At the LAK on r2SCAN geometries level, a Zn atom (bonded to 4 O; 3.57 Å from the defect) at an O vacancy holding two H (charge 0; as two H on metals; the missing O was bonded to 1 In and 3 Zn; nearest metals Zn at 2.1 Å, Zn at 2.1 Å, Zn at 2.3 Å, In at 2.3 Å and Zn at 3.2 Å) in amorphous In-Zn mixed oxide with a molar In-to-Zn ratio of 1:3 (remark: such values missed their lab check; a learned potential made the glass; the sign means little, as η is near 1) shows a QCC C_Q for Zn-67 of -14.2 MHz.
At the ωB97M-V/SMD//B3LYP-D4 with 12 explicit outer waters level, the ionic dissociation of C5H2F6O2 in liquid H2O yielding C5HF6O2⁻ + H⁺ (ligand, in any protonation state: hexafluoroacetylacetonate) (remark: the method's mean absolute error on like measurements is 1.1 log units) shows a pK_a at 25 °C of -2.1 and a Δ_rG⦵(25 °C) of -12.1 kJ mol⁻¹.
At the B3LYP-D4/C-PCM level, the third transition state in the aqueous cleavage of the Si-O bond of Si(CH3)(OH)2-OSi(OH)3 (a cluster model of a low-k organosilicate) by HF2⁻ (3 further explicit waters, etchant at 1 mol/L, associative path; at this point: Si-O breaks) shows a d(Si–O) for the bond to the leaving group of 2.245 Å and an imaginary-mode frequency ν_i (magnitude) of 102 cm^-1.
According to r2SCAN+rVV10//rev-vdW-DF2, the reaction Ru(tmm)(CO)3(g) + 11 H2O(g) → Ru(s) + 7 CO2(g) + 14 H2(g) (tmm: trimethylenemethane) (remark: this method missed its lab check, putting depositions too far uphill) has a reaction energy (electronic) of 4.73 eV, a Gibbs free energy of reaction at 200 °C and 1 bar partial pressure of each gas of -2.12 eV, a Gibbs free energy of reaction at 300 °C and 1 bar partial pressure of each gas of -3.04 eV and a Gibbs free energy of reaction at 400 °C and 1 bar partial pressure of each gas of -4.00 eV.